Sc_Ga + Sc_Ga defect pair at the 180° domain wall parallel to (21-30) in hexagonal wurtzite GaN, IDB* with kinks 2.5 u.c. apart, migration step = shift of the existing kinks, q = 0, r1 = (0.333, 0.667, 0), r2 = (-0.667, -0.333, 0) (fractional, nonpolar parent cell), A_wall = 87 Å² per defect; HSE06 on r2SCAN+rVV10 geometries (remark: not checked against measurements); binding energy to the wall (positive if they attract) 0.105 eV; size of its energy difference between the two domains 0.000 eV
rearrangement of a ring-shaped C5 cluster adsorbed on Rh(211) into adsorbed CCCCC, ring-C5: a ring of bare carbon atoms; harmonic transition-state theory on optB88-vdW//rev-vdW-DF2 (remark: the same calculation in rev-vdW-DF2 missed its lab check on barriers; the surface itself rearranges); log10 of the forward rate constant in s⁻¹ (200 °C) 7.5; log10 of the forward rate constant in s⁻¹ (300 °C) 8.5; log10 of the forward rate constant in s⁻¹ (400 °C) 9.3
TiN(001)/a-HfO2/a-SiO2/TiN(001) with 1.7 nm⁻² of excess O, O atom (bonded to 2 Si at 1.60 to 1.63 Å with an angle of 156°; 2.5 Å from the defect's centre; 4.5 Å into the amorphous SiO2 from the electrode's outer plane) at F on O's site (2.1 Å into the amorphous SiO2 from the electrode's outer plane) in a stack; r2SCAN (remark: one small model of the interface); Bader charge of O (ground state) -1.68 e; gain of electrons on the atom with a core hole (in the bands within about 1 eV of the Fermi level) 0.00
gas-phase reaction MoCpEt(CO)3 + NH3 → MoEt(NH2)(CO)3 + CpH; PBE0-D3(BJ) (remark: not checked against measurements); reaction enthalpy at 298 K 181.4 kJ/mol; reaction entropy at 298 K and 1 bar 38 J/(mol K)
otherwise H-covered Ge0.875Sn0.125(001)-2×1, strained to the lattice of Ge (−1.9%), reaction Cl* + H* → HCl(g) (recombinative desorption) at the two atoms of one dimer (Ge-Cl and Ge-H), 2.56 nm² cell; RPBE//r2SCAN+rVV10 (remark: not checked against measurements; one random arrangement of the alloy); reaction energy (to the separated products) 1.26 eV; reaction energy (to the adsorbed products, before desorption) 1.40 eV; desorption energy of the gaseous product -0.14 eV
bare W(110) surface, inhibitor layer of benzenethiol (bound by PhSH → C6H5* + S* + ½ H2), slab cell with a surface area of 1.48 nm²; optB88-vdW//r2SCAN+rVV10 (remark: r2SCAN+rVV10 missed its lab check on layers' densities and losses; the first product reacted further; this form may be reached only by further steps); reaction energy per added molecule (from 0 to 0.7 per nm²) -5.13 eV; reaction energy per added molecule (from 0.7 to 1.3 per nm²) -5.21 eV; reaction energy per added molecule (from 1.3 to 2 per nm²) -4.29 eV; reaction energy per added molecule (from 2 to 2.7 per nm²) -2.62 eV
the reaction CHC* + O* → C2* + OH* on Ir(111); harmonic transition-state theory on optB88-vdW//rev-vdW-DF2 (remark: the same calculation in rev-vdW-DF2 missed its lab check on barriers); log10 of the forward rate constant in s⁻¹ (200 °C, per site at unit coverages) -3.0; log10 of the forward rate constant in s⁻¹ (300 °C, per site at unit coverages) -0.2; log10 of the forward rate constant in s⁻¹ (400 °C, per site at unit coverages) 1.8; log10 of the backward rate constant in s⁻¹ (300 °C, per site at unit coverages) 8.3
3C-SiC, H_i center, 3C, q = 0, S = 1/2, approx. Cs point group; DD-PBE0 on HSE06 geometries (remark: this charge is never the stable one; the cell is far too small for this state); net spin on all the C atoms 0.22 electrons; net spin on all the H atoms 0.02 electrons; net spin on all the Si atoms 0.76 electrons